Calculated properties

| Compound | System | Functional | Remark | Result |
|---|---|---|---|---|
| gaseous HfCl3(NEt2) | name: trichloro(diethylamido)hafnium | G0W0@ωB97X-D3(BJ)//ωB97X-D3(BJ) | not checked against measurements | binding energy of occupied level 19 (counted from the highest, with levels of like energy grouped) 24.9 eV; binding energy of occupied level 20 (counted from the highest, with levels of like energy grouped) 27.9 eV |
| gaseous Ni(dmamp)2 | name: bis(1-dimethylamino-2-methyl-2-propoxo)nickel | G0W0@ωB97X-D3(BJ)//ωB97X-D3(BJ) | not checked against measurements | binding energy of occupied level 19 (counted from the highest, with levels of like energy grouped) 14.8 eV; binding energy of occupied level 20 (counted from the highest, with levels of like energy grouped) 15.6 eV; binding energy of occupied level 21 (counted from the highest, with levels of like energy grouped) 16.2 eV; binding energy of occupied level 22 (counted from the highest, with levels of like energy grouped) 16.3 eV; binding energy of occupied level 23 (counted from the highest, with levels of like energy grouped) 16.5 eV; binding energy of occupied level 24 (counted from the highest, with levels of like energy grouped) 17.5 eV |
| gaseous RhCp(C2Me2)(CO) | name: (2-butyne)(carbonyl)(cyclopentadienyl)rhodium | G0W0@ωB97X-D3(BJ)//ωB97X-D3(BJ) | not checked against measurements | binding energy of occupied level 19 (counted from the highest, with levels of like energy grouped) 18.0 eV; binding energy of occupied level 20 (counted from the highest, with levels of like energy grouped) 18.2 eV; binding energy of occupied level 21 (counted from the highest, with levels of like energy grouped) 21.8 eV; binding energy of occupied level 22 (counted from the highest, with levels of like energy grouped) 22.5 eV; binding energy of occupied level 23 (counted from the highest, with levels of like energy grouped) 23.6 eV; binding energy of occupied level 24 (counted from the highest, with levels of like energy grouped) 24.8 eV |
| gaseous SiF3(Me-amd) | name: (N,N'-dimethylacetamidinato)trifluorosilane | G0W0@ωB97X-D3(BJ)//ωB97X-D3(BJ) | - | binding energy of occupied level 19 (counted from the highest, with levels of like energy grouped) 18.0 eV; binding energy of occupied level 20 (counted from the highest, with levels of like energy grouped) 19.4 eV |